Computed values

Crystal; Space group; Case; Theory; Remark; Result; experiment
Ti3VAl2N2 (titanium vanadium aluminum nitride); P3m1; (11-20) surface plane, d_slab = 7.3 Å; LDA; -; work function φ 3.50 eV; -
NiAs-type BaO; P63/mmc; Gd substituting for Ba, 1 in 18; r2SCAN; -; "calculated maximum gap around the Fermi energy 2.897 eV; calculated gap between the highest occupied and lowest unoccupied levels 0.000 eV"; undoped BaO (Fm-3m): band gap 4.2 eV (single crystal)
Sr3PtGa3Ge2; P31m; neutral Sr vacancy, 27-atom cell; PBEsol; doubtful: this method may have relaxed the cell to another structure than the given one; DOS near E_F (about ±0.4 eV) 0.451 states/eV per atom; -
RbBeI3; C2/m; (001) surface, 18.0 Å film; HSE06; -; ionization energy 6.42 eV; -
Hf3C2N(10-10) surface; P-3m1; d_slab = 5.6 Å; r2SCAN; -; DOS near E_F (about ±0.2 eV) 0.561 states/eV per atom; -
HfMoN2 (hafnium molybdenum nitride); Pnma; (1 0 0) surface plane, d_slab = 8.1 Å; HSE12s; -; DOS near E_F (about ±0.2 eV) 0.297 states/eV per atom; -
V-Mn-Co compound V6MnCo; P4/mmm; Ni_Co, 1 of 4 replaced; MACE-MPA-0 (machine-learned potential); -; substitution energy E_sub 0.32 eV; -
GaAl2As3; Pmn21; (100) surface, 6.0 Å film; LDA; -; conduction band minimum below the vacuum level 4.99 eV; -
Sn3Ge2S2Se8; P-3m1; Cl substituting for S, 1 in 6; vdW-DF-cx; doubtful: it includes the strain energy of another functional's geometry; substitution energy E_sub -0.52 eV; -
Fe-Rh-Pd compound Fe4RhPd4; I4/mmm; (1 0 0) surface plane, d_slab = 7.9 Å; PET-OMat-S (machine-learned potential); -; γ_surf 1.82 J/m^2; -
Mg3Y3Au2Ga; P-62m; (10-10) surface, 6.6 Å film; r2SCAN; -; "average distance from each atom to its closest neighbor 2.842 Å; film thickness (nucleus to nucleus) 5.011 Å; closest atom–atom distance 2.736 Å"; -
Mn-Pd compound MnPd; P4/mmm; -; PBEsol; not the ground state; "DOS near E_F (about ±0.4 eV) 0.554 states/eV per atom; spin polarization around the Fermi energy -45.02 %; maximum site-projected spin moment 3.848 Bohr magnetons; E_MCA (positive: easy axis, negative: easy plane) 0.001 meV/atom; K_MCA (> 0 for an easy axis) 0.010 MJ/m³; orbital magnetic moment of the most magnetic element 0.009 Bohr magnetons"; MnPd (CuAuI type, P4/mmm): ordered moment 4.4 μB (for Mn, 298 K, neutron diffraction)